Simulation summary

PbCaSb4O12 [P-31m], +2% uniaxial strain along [1-100] | DFT (PBEsol) | energy relative to the unstrained cell: 2.717 meV/atom | uniaxial stress, positive in tension: 3.304 GPa
21R-SiC, uniaxial strain ∥ [11̄00]: +4.5% | MEAM (force field) | energy relative to the unstrained cell: 22.65 meV/atom | uniaxial stress, positive in tension: 15.65 GPa
VHfSe₄, nanosheet, +1% uniaxial strain along the shortest lattice vector, other dimensions fixed | PET-OMat-S (machine-learned potential) | energy relative to the unstrained cell: 0.696 meV/atom | uniaxial stress, positive in tension: 0.598 N/m
ZnCd₂Cl₆, nanosheet, isotropic in-plane strain of +2.4% | DFT-LDA | energy relative to the unstrained cell: 5.586 meV/atom | mean in-plane stress, positive in tension: 1.174 N/m